{"compound": "homogeneous gas reaction in which MoO₂(C₂H₅)Cl and Zn(C₂H₅)₂ swap ligands to yield MoO₂(C₂H₅)₂ and Zn(C₂H₅)Cl", "method": "ωB97X-D3(BJ)", "r(Mo–C) for the bond formed in the first product [Å]": 2.10, "MBO(Mo–C) for the new bond in the first product": 0.99, "q_Mo (Hirshfeld, product 1) [e]": 0.87, "length of the newly formed Zn–Cl bond in the second product [Å]": 2.11, "MBO of the newly formed Zn–Cl bond in product 2": 1.02, "net charge on Zn in the second product from Hirshfeld population analysis [e]": 0.50}
{"compound": "gas-phase ligand exchange Mo(CH2CHCH2)Cp(CO)2 + Al(C2H5)3 → Mo(C2H5)Cp(CO)2 + Al(CH2CHCH2)(C2H5)2", "method": "ωB97X-D3(BJ)", "r(Mo–C) for the bond formed in the first product [Å]": 2.18, "MBO(Mo–C) for the new bond in the first product": 0.90, "q_Mo (Hirshfeld, product 1) [e]": 0.36, "length of the newly formed Al–C bond in the second product [Å]": 2.00, "MBO of the newly formed Al–C bond in product 2": 1.52, "net charge on Al in the second product from Hirshfeld population analysis [e]": 0.48}